Task: estimate the revPBE result for the (010) surface of WMo (Cmmm) (8.9 Å film) (remark: doubtful: it includes the strain energy of another functional's geometry).
Answer: specific surface energy 2.88 J/m²

Q: What does PBE give for the (100) surface of InAl2P2As (Imm2) (4.0 Å film) (remark: doubtful: it includes the strain energy of another functional's geometry)?
A: The specific surface energy is 0.58 J/m².

Task: estimate the LDA result for the (110) surface of PbGe (F-43m) (13.7 Å film) (remark: doubtful: it includes the strain energy of another functional's geometry).
Answer: specific surface energy 0.67 J/m²

Q: What does PBE give for a (100) slab of lanthanum palladium antimonide (LaPd2Sb2) (P4/nmm) (9.4 Å slab)?
A: The specific surface energy is 0.71 J/m².

Task: estimate the PBEsol result for a (110) slab of cubic lanthanum dihydride (5.9 Å slab).
Answer: specific surface energy 0.97 J/m²

Q: What does PBE give for the (100) surface of RuB2 (Pmmn) (11.4 Å film) (remark: doubtful: it includes the strain energy of another functional's geometry)?
A: The specific surface energy is 2.56 J/m².

Q: What does PBEsol give for a (001) slab of ordered Ge0.5Si0.5O2 (P21) (21.1 Å slab)?
A: The specific surface energy is 1.63 J/m².

Q: What does PBE+D3(BJ) give for the (110) surface of B2 AuMg (Pm-3m) (13.8 Å film) (remark: doubtful: it includes the strain energy of another functional's geometry)?
A: The specific surface energy is 1.36 J/m².

Task: estimate the PBEsol result for a (010) slab of palladium nickel silicide (PdNiSi2) (Pmc21) (17.5 Å slab).
Answer: specific surface energy 2.02 J/m²

Task: estimate the PET-MAD-S 1.6 (machine-learned potential) result for a (11-20) slab of intermetallic AuCd (P-6m2) (7.6 Å slab).
Answer: specific surface energy 0.75 J/m²

Q: What does PET-OMat-S (machine-learned potential) give for a (110) slab of rock-salt lead telluride (Fm-3m) (9.3 Å slab)?
A: The specific surface energy is 0.19 J/m².

Task: estimate the MACE-MPA-0 (machine-learned potential) result for a (001) slab of platinum palladium silicide (PtPdSi2) (P21/m) (12.1 Å slab).
Answer: specific surface energy 1.35 J/m²

Q: What does PBEsol give for a (11-20) slab of ordered Cd0.5Zn0.5Te (P3m1) (6.6 Å slab)?
A: The specific surface energy is 0.26 J/m².

Q: What does PBEsol give for a (110) slab of tantalum vanadium carbide (TaVC2) (P4/mmm) (4.3 Å slab)?
A: The specific surface energy is 1.82 J/m².

Task: estimate the LDA result for a (100) slab of D022 tantalum trialuminide (15.3 Å slab) (remark: doubtful: it includes the strain energy of another functional's geometry).
Answer: specific surface energy 2.21 J/m²

Task: estimate the PBE result for a (11-20) slab of WC-type niobium nitride (7.4 Å slab).
Answer: specific surface energy 2.84 J/m²

Task: estimate the PBEsol result for a (100) slab of hafnium gallium silicide (Hf2GaSi) (Pmn21) (3.7 Å slab).
Answer: specific surface energy 2.17 J/m²

Task: estimate the PET-OMat-S (machine-learned potential) result for the (10-10) surface of Pd5Ni (P-3m1) (7.2 Å film).
Answer: specific surface energy 1.50 J/m²

Task: estimate the PET-OMat-S (machine-learned potential) result for a (001) slab of ordered PbSe0.5Te0.5 (P-1) (21.8 Å slab).
Answer: specific surface energy 0.27 J/m²

Task: estimate the r²SCAN result for a (100) slab of ferroelectric orthorhombic hafnium oxide (10.5 Å slab) (remark: doubtful: it includes the strain energy of another functional's geometry).
Answer: specific surface energy 1.56 J/m²

Q: What does PET-OMat-S (machine-learned potential) give for a (10-11) slab of AlB2-type niobium diboride (12.5 Å slab)?
A: The specific surface energy is 1.88 J/m².

Q: What does PET-MAD-S 1.6 (machine-learned potential) give for a (010) slab of intermetallic Ag2CdSn (P21/m) (7.2 Å slab)?
A: The specific surface energy is 0.65 J/m².

Q: What does PBE give for a (100) slab of Pb2Si3C5 (C2) (7.5 Å slab)?
A: The specific surface energy is 1.20 J/m².

Task: estimate the PET-MAD-S 1.6 (machine-learned potential) result for the (111) surface of AuCu3-type YSn3 (Pm-3m) (8.0 Å film).
Answer: specific surface energy 0.50 J/m²

Task: estimate the CHGNet 0.3.0 (machine-learned potential) result for a (010) slab of alpha-vanadium pentoxide (Pmmn) (5.8 Å slab).
Answer: specific surface energy 0.47 J/m²

Q: What does PET-MAD-S 1.6 (machine-learned potential) give for a (11-20) slab of PbCdSSe (R3m) (8.5 Å slab)?
A: The specific surface energy is 0.34 J/m².

Q: What does MACE-MPA-0 (machine-learned potential) give for a (11-20) slab of sodium indium sulfide (NaInS2) (R-3m) (7.6 Å slab)?
A: The specific surface energy is 0.39 J/m².

Q: What does MACE-MPA-0 (machine-learned potential) give for a (010) slab of intermetallic TiTaAl6 (C2/m) (7.6 Å slab)?
A: The specific surface energy is 1.90 J/m².

Task: estimate the rev-vdW-DF2 result for the (101) surface of CuO (P42/mmc) (5.1 Å film) (remark: doubtful: it includes the strain energy of another functional's geometry).
Answer: specific surface energy 0.75 J/m²

Q: What does PBEsol give for the (101) surface of Sc2BiO4Br (P4/mmm) (3.6 Å film)?
A: The specific surface energy is 0.55 J/m².

Task: estimate the PBE result for the (11-20) surface of NaBiF4 (R-3m) (6.2 Å film).
Answer: specific surface energy 0.31 J/m²

Q: What does PBE+D3(BJ) give for a (11-20) slab of ordered InAs0.5Sb0.5 (P3m1) (8.9 Å slab)?
A: The specific surface energy is 0.48 J/m².